Calculated properties

corundum (alumina), substitutional Ru impurity at the Al site, charge 0, spin 1/2, about C3 symmetry, nucleus: Al with 6 O at 1.85 to 1.99 Å, 3.54 Å from the atom with the most spin, mean of 3 alike | DD-PBE0 on HSE06 geometries | quadrupole coupling eQVzz/h of ²⁷Al: -3.24 MHz | net spin on the atom (in its Voronoi cell): 0.001 electrons
wurtzite aluminum nitride, substitutional Ga impurity at the Al site neighboring an Al vacancy defect, charge -1, spin 1, about C1 symmetry, nucleus: Al with 4 N at 1.87 to 1.89 Å, 1.87 Å from the atom with the most spin | HSE06 hybrid DFT | quadrupole coupling eQVzz/h of ²⁷Al: 3.09 MHz | field-gradient asymmetry η: 0.68 | net spin on the atom (in its Voronoi cell): 0.001 electrons | net s spin on the atom (in its PAW sphere): -0.003 electrons | net p spin on the atom (in its PAW sphere): -0.005 electrons | net d spin on the atom (in its PAW sphere): 0.004 electrons
Si2N2O [Cmc21], Al on Si's site next to Al on Si's site, charge 0, spin 1, about C1 symmetry, nucleus: Al with 1 O at 1.70 Å and 3 N at 1.81 to 1.87 Å, part of the defect, 1.87 Å from the atom with the most spin | HSE06 hybrid DFT | quadrupole coupling eQVzz/h of ²⁷Al: 6.54 MHz | field-gradient asymmetry η: 0.60 | net spin on the atom (in its Voronoi cell): -0.003 electrons | net s spin on the atom (in its PAW sphere): -0.003 electrons | net p spin on the atom (in its PAW sphere): -0.006 electrons | net d spin on the atom (in its PAW sphere): 0.001 electrons
3C-SiC [F-43m], Al on Si's site next to B on C's site, 3C polytype, charge -1, spin 1/2, about C3v symmetry, nucleus: Al with 3 C at 1.96 Å and 1 B at 2.13 Å, part of the defect, 2.13 Å from the atom with the most spin | DD-PBE0 on HSE06 geometries | quadrupole coupling eQVzz/h of ²⁷Al: 10.8 MHz | net spin on the atom (in its Voronoi cell): 0.145 electrons